First-principles data

When the gas-phase dissociative electron attachment e⁻ + InH2(OiPr) → InH(OiPr)⁻ + H is calculated with ωB97M-V//ωB97X-D3(BJ) (remark: not checked against measurements), the thermochemical threshold at 0 K is 1.08 eV. When hexagonal CaNi₂Si (No. 194) is calculated with RPBE + Boltzmann transport (remark: the same calculation in r2SCAN missed its lab check), the phonon-limited electrical resistivity along a at 295 K is 9.03 uOhm cm, the electrical resistivity due to phonon scattering at 295 K, current along c is 50.7 uOhm cm and the phonon-limited electrical resistivity at 295 K, averaged over directions is 12.4 uOhm cm. When a Cl atom (in Cl3Ge; bonded to Ge; one of 3 alike) of reacted GeCl4 (split into Cl3Ge (on Ge) and Cl (on Si)) on Si₀.₅Ge₀.₅(100)(2×1) surface with one hydrogen atom bonded to each end of every dimer (0.82 nm⁻² coverage) is calculated with r2SCAN ΔSCF on r2SCAN+rVV10 geometries (remark: not checked against measurements; one random arrangement of the alloy; other products may be lower), the Cl 2p3/2 CLS vs. Ge-bonded Cl in gas-phase GeCl₄ is -2.92 eV, the ΔBE_initial(Cl 2p3/2) vs. Cl bonded to Ge in GeCl₄(g) is -1.18 eV and the Cl 2p3/2 final-state shift (screening part only) vs. Ge-bonded Cl in GeCl₄(g) is -1.74 eV. We ran optB88-vdW on rev-vdW-DF2 geometries on an ordered monolayer of the phosphonic acid C12H27O3P (R-PO(OH)2 → RPO3H* + H*, R = dodecyl, H* on a surface anion) on bare (1̄11)-oriented monoclinic ZrO₂ surface (molecules packed at 2.25 per nm², 1 to a cell) (remark: this kind of calculation missed its lab check; such changes were mostly too negative; protons moved, so the layer isn't quite the equation's product) and found that its Φ_coated − Φ_uncoated (step in E_vac at zero band bending) is -1.04 eV. When the As–N complex (As_{Si}–Nᵢ) in 4H-SiC (4H polytype, charge +1, spin 1/2, on the quasi-cubic site of Si, about C1 symmetry, nucleus: Si with 1 N at 1.72 Å and 3 C at 1.84 to 1.91 Å, 2.52 Å from the atom with the most spin, mean of 2 alike) is calculated with PBEsol on HSE06 geometries (remark: the isotropic part lacks core polarization), the Si-29 contact hyperfine constant is -74.0 MHz and the ²⁹Si dipolar hyperfine coupling T (A∥ = a_iso + 2T) is -5.04 MHz. We ran r2SCAN + transition-state theory on amorphous indium gallium zinc oxide (In:Ga:Zn = 1:1:4 in atomic ratio) with interstitial hydrogen (structure 6, 156 atoms per cell) (remark: a learned potential made the glass; the activation energy is too high, to judge by measurements) and found that its Ea from an Arrhenius fit of the defect diffusivity over 100–400 °C, charge state +1 is 1.15 eV and its lg(D0 / cm² s⁻¹), charge state +1, Arrhenius fit over 100–400 °C is -0.8. When gaseous MoF(NH2) (name: amidofluoromolybdenum) is calculated with binary-encounter-Bethe (BEB) theory on Hartree-Fock orbitals with an ωB97M-V threshold (remark: not checked against measurements; Hartree-Fock's electronic state may differ from DFT's), the maximum of the total ionization cross section σ_ion(E) for electron collisions is 8.34 Å² and the E(σ_max) for electron-impact ionization is 84 eV. When aniline adsorbed on bare wurtzite ZnO(10-10) (undissociated, 0.75 molecules/nm²) is calculated with r2SCAN+rVV10, the shortest N_ads–Zn_surf bond distance is 2.12 Å, the minimum H-bond length, adsorbate N-H···O (H···acceptor distance) is 1.98 Å, the largest change in C-N bond length on adsorption is 0.034 Å, the largest change in N-H bond length on adsorption is 0.023 Å and the largest-magnitude change in C-C bond length on adsorption (signed) is 0.015 Å.